{"formula": "layered perovskite Sr2MoO4", "sg": "I4/mmm", "xc": "r2SCAN meta-GGA", "largest atomic moment [μB]": 0.85, "magnetisation [T]": 0.00, "size of the spin polarisation at Fermi level [%]": 0.0, "lead of parallel spins over the best other order [meV per magnetic atom]": -72}
{"formula": "AlB2-type ytterbium diboride", "xc": "r2SCAN meta-GGA", "remark": "the magnetic order is undecided", "largest atomic moment [μB]": 0.39, "magnetisation [T]": 0.00, "size of the spin polarisation at Fermi level [%]": 0.0, "lead of parallel spins over the best other order [meV per magnetic atom]": -1}
{"formula": "V2CS", "sg": "P63/mmc", "xc": "r2SCAN meta-GGA", "remark": "the magnetic order is undecided", "largest atomic moment [μB]": 0.40, "magnetisation [T]": 0.00, "size of the spin polarisation at Fermi level [%]": 0.0, "lead of parallel spins over the best other order [meV per magnetic atom]": -1}
{"formula": "MgMn3N", "sg": "Pm-3m", "xc": "r2SCAN meta-GGA", "remark": "the magnetic order is undecided", "largest atomic moment [μB]": 3.13, "magnetisation [T]": 0.00, "size of the spin polarisation at Fermi level [%]": 0.0, "lead of parallel spins over the best other order [meV per magnetic atom]": -1.8}
{"formula": "Th3CO", "sg": "P3m1", "xc": "r2SCAN meta-GGA", "remark": "the magnetic order is undecided", "largest atomic moment [μB]": 0.07, "magnetisation [T]": 0.05, "size of the spin polarisation at Fermi level [%]": 27}
{"formula": "FeRhAl2", "sg": "I4/mmm", "xc": "r2SCAN meta-GGA", "largest atomic moment [μB]": 2.16, "magnetisation [T]": 0.00, "size of the spin polarisation at Fermi level [%]": 0.0, "lead of parallel spins over the best other order [meV per magnetic atom]": -175.7}
{"formula": "KCrH3", "sg": "Pm-3m", "xc": "r2SCAN+rVV10", "largest atomic moment [μB]": 2.98, "magnetisation [T]": 0.80, "size of the spin polarisation at Fermi level [%]": 100, "lead of parallel spins over the best other order [meV per magnetic atom]": 118.7}
{"formula": "Tl2MnReCl6", "sg": "I4/m", "xc": "r2SCAN+rVV10", "remark": "the magnetic order is undecided", "largest atomic moment [μB]": 4.28, "magnetisation [T]": 0.30, "size of the spin polarisation at Fermi level [%]": 100, "lead of parallel spins over the best other order [meV per magnetic atom]": -5.8}
{"formula": "Y8C3I9", "sg": "C2/m", "xc": "r2SCAN+rVV10", "remark": "the magnetic order is undecided", "largest atomic moment [μB]": 0.07, "magnetisation [T]": 0.01, "size of the spin polarisation at Fermi level [%]": 0.0}
{"formula": "Na2Ti2As2N", "sg": "I4/mmm", "xc": "r2SCAN+rVV10", "remark": "the magnetic order is undecided", "largest atomic moment [μB]": 0.26, "magnetisation [T]": 0.07, "size of the spin polarisation at Fermi level [%]": 67, "lead of parallel spins over the best other order [meV per magnetic atom]": 1}
{"formula": "La2Ge", "sg": "I4/mcm", "xc": "DFT (PBE)", "largest atomic moment [μB]": 0.20, "magnetisation [T]": 0.13, "size of the spin polarisation at Fermi level [%]": 16, "lead of parallel spins over the best other order [meV per magnetic atom]": -1}
{"formula": "MgZrS2", "sg": "P4/mmm", "xc": "r2SCAN meta-GGA", "largest atomic moment [μB]": 0.44, "magnetisation [T]": 0.00, "size of the spin polarisation at Fermi level [%]": 0.0, "lead of parallel spins over the best other order [meV per magnetic atom]": -33}
{"formula": "GdOsH8", "sg": "I4mm", "xc": "r2SCAN meta-GGA", "largest atomic moment [μB]": 6.92, "magnetisation [T]": 0.00, "size of the spin polarisation at Fermi level [%]": 0.0, "lead of parallel spins over the best other order [meV per magnetic atom]": -13}
{"formula": "TiRhH", "sg": "P4/mmm", "xc": "r2SCAN meta-GGA", "largest atomic moment [μB]": 0.41, "magnetisation [T]": 0.00, "size of the spin polarisation at Fermi level [%]": 0.0, "lead of parallel spins over the best other order [meV per magnetic atom]": -11}
{"formula": "ScZr3Ni2", "sg": "Cmmm", "xc": "r2SCAN meta-GGA", "remark": "the magnetic order is undecided", "largest atomic moment [μB]": 0.09, "magnetisation [T]": 0.06, "size of the spin polarisation at Fermi level [%]": 8, "lead of parallel spins over the best other order [meV per magnetic atom]": 1.5}
{"formula": "LiMnBr4", "sg": "P21/c", "xc": "r2SCAN+U", "largest atomic moment [μB]": 4.06, "magnetisation [T]": 0.30, "lead of parallel spins over the best other order [meV per magnetic atom]": 8}
{"formula": "Ba2EuS6", "sg": "C2", "xc": "r2SCAN meta-GGA", "remark": "the magnetic order is undecided", "largest atomic moment [μB]": 6.84, "magnetisation [T]": 0.35, "lead of parallel spins over the best other order [meV per magnetic atom]": 0.0}
{"formula": "UIr2B2C", "sg": "I4/mmm", "xc": "DFT (PBE)", "largest atomic moment [μB]": 1.65, "magnetisation [T]": 0.29, "size of the spin polarisation at Fermi level [%]": 61, "lead of parallel spins over the best other order [meV per magnetic atom]": 34}
{"formula": "CsReCl4", "sg": "P4/mmm", "xc": "rev-vdW-DF2", "largest atomic moment [μB]": 0.42, "magnetisation [T]": 0.00, "lead of parallel spins over the best other order [meV per magnetic atom]": -12}
{"formula": "Cr2UO6", "sg": "P-31m", "xc": "r2SCAN+U", "largest atomic moment [μB]": 2.36, "magnetisation [T]": 0.00, "lead of parallel spins over the best other order [meV per magnetic atom]": -37}
{"formula": "InTh2N2", "sg": "I4/mmm", "xc": "DFT (PBE)", "largest atomic moment [μB]": 0.33, "magnetisation [T]": 0.00, "size of the spin polarisation at Fermi level [%]": 0.0, "lead of parallel spins over the best other order [meV per magnetic atom]": -15}
{"formula": "HfVGe", "sg": "I4/mmm", "xc": "r2SCAN meta-GGA", "largest atomic moment [μB]": 1.13, "magnetisation [T]": 0.00, "size of the spin polarisation at Fermi level [%]": 0.0, "lead of parallel spins over the best other order [meV per magnetic atom]": -33}
{"formula": "Ti6OsSb", "sg": "P4/mmm", "xc": "r2SCAN meta-GGA", "largest atomic moment [μB]": 1.46, "magnetisation [T]": 0.43, "size of the spin polarisation at Fermi level [%]": 65, "lead of parallel spins over the best other order [meV per magnetic atom]": 50.9}
{"formula": "vanadyl hydroxide (VO(OH)2)", "sg": "Ima2", "xc": "r2SCAN+D4", "largest atomic moment [μB]": 0.69, "magnetisation [T]": 0.00, "lead of parallel spins over the best other order [meV per magnetic atom]": -9}